Crystal, Symmetry, Case, Method, Remark, Result
formation of surface-bound Al(N(CH₃)₂)Cl and N(CH₃)₂ species from adsorbed Al(N(CH₃)₂)2Cl on the (110) face of RhAl terminated by aluminum and rhodium, -, -, r²SCAN+rVV10//rev-vdW-DF2, this method puts whole depositions too far uphill, reaction energy (each species adsorbed separately) 0.07 eV
Ni2Si, Pnma, Ni-Si divacancy, r²SCAN, not checked against measurements; a lower path may exist, migration volume (along a) 0.5 Å³; Vineyard attempt frequency (along a) 25 THz; magnitude of the saddle's imaginary frequency (along a) 4.5 THz